Simulation summary

r²SCAN+rVV10 with HSE06 band edges run on rhombohedral ZnSnO3(11-20)/tetragonal MgF2(100) interface finished: valence band lineup (film measured from the substrate) = 2.62 eV, conduction band lineup (film measured from the substrate) = -3.86 eV
r²SCAN+rVV10 run on monoclinic Pd5B2(100) deposited on tetragonal La2Pd2O5(110) finished: smallest cross-interface atomic separation = 1.37 angstrom, interface dipole = 2.27 eV
r²SCAN with HSE06 band edges run on AlP(110) covered by Dy (remark: this method failed a lab check: a barrier's change between two contacts on one III–V crystal; this method failed a lab check: a barrier's change between two nitrides or other such compounds on Si or Ge; 4f levels left out) finished: φ_Bn = 0.434 eV, φ_Bp = 1.82 eV
r²SCAN+rVV10 run on cubic Ag(100) deposited on monoclinic Ca3WO6(001) finished: smallest cross-interface atomic separation = 2.31 angstrom, interface dipole = 1.56 eV
r²SCAN+rVV10 with HSE06 band edges run on Fm-3m NiO(100) on I4/mmm Ba2PbO4(001) finished: valence band lineup (film measured from the substrate) = 0.576 eV, conduction band lineup (film measured from the substrate) = 2.79 eV
r²SCAN+rVV10 run on orthorhombic CaNb2O4(100) deposited on cubic CaS(100) finished: interfacial work of separation = 0.621 J m⁻², smallest cross-interface atomic separation = 2.82 angstrom, interface dipole = 1.64 eV
r2SCAN run on MnAl2Si [P42/mnm] finished: net magnetization = 0.00 μB/atom
r²SCAN+rVV10 with HSE06 band edges run on cubic CaS(100)/orthorhombic SrSnO3(010) interface finished: valence band lineup (film measured from the substrate) = 1.76 eV, conduction band lineup (film measured from the substrate) = 1.58 eV
r²SCAN+rVV10 with HSE06 band edges run on WS2/Sb2Te3 van der Waals heterostructure (remark: this method failed a lab check: barrier for holes) finished: valence band lineup (bottom layer measured from the top layer) = 0.650 eV
r²SCAN+rVV10 run on TiAl(101) on a Ti-terminated Ti2SC(0001) substrate finished: interfacial work of separation = 3.92 J m⁻², interfacial work of adhesion (bounded above by 2γ of the metal) = 3.92 J m⁻², contact angle θ = 24.0 degrees, interfacial distance = 2.44 angstrom
r²SCAN+rVV10 run on Fm-3m YSe(100) on P63mc BeO(11-20) finished: smallest cross-interface atomic separation = 2.88 angstrom, interface dipole = 0.312 eV
r2SCAN run on AlGeTe3 [P-31m] finished: shear modulus G = 13 GPa, tensile modulus = 31 GPa
r²SCAN+rVV10 with HSE06 band edges run on MoSi2N4/GaS van der Waals heterostructure (remark: this method failed a lab check: barrier for holes) finished: valence band lineup (bottom layer measured from the top layer) = -0.842 eV
r²SCAN+rVV10 with HSE06 band edges run on orthorhombic YFeO3(100)/HfO2(110) (Pca21) interface finished: valence band lineup (film measured from the substrate) = 1.06 eV, conduction band lineup (film measured from the substrate) = -1.35 eV
r²SCAN+rVV10 run on R-3 CaSnF6(01-12) on P63/mmc MoTe2(0001) finished: interfacial work of separation = 0.197 J m⁻², smallest cross-interface atomic separation = 3.11 angstrom, interface dipole = 0.218 eV
r²SCAN+rVV10 with HSE06 band edges run on cubic ZrO2(110)/tetragonal SrMoO4(101) interface finished: valence band lineup (film measured from the substrate) = 1.14 eV, conduction band lineup (film measured from the substrate) = 0.954 eV